Calculated properties

HSEsol predicts that a (110) slab of Zr$_3$ZnN (space group Cmcm) (9.5 Å film) (remark: doubtful: it includes the strain energy of another functional's geometry) has a specific surface energy of 2.32 J m⁻². DFT-PBEsol gives the (010) surface of Ag5Cu (space group Cm) (8.5 Å film) a specific surface energy of 1.22 J m⁻².